Simulation summary

With r2SCAN, we obtain for Rh2InSn [I4/mmm, tetragonal] an unscreened free-carrier plasma energy ħω_p of 5.62 eV, a minimum Drude plasma frequency over polarization directions of 4.65 eV, an energy of the lowest plasmon mode of 15.97 eV, a fraction of incident sunlight absorbed by an opaque specimen of 43 %, a luminous transmittance of a 10 nm thick film of 27 % and an energy width ΔE of the hyperbolic window of 0.00 eV.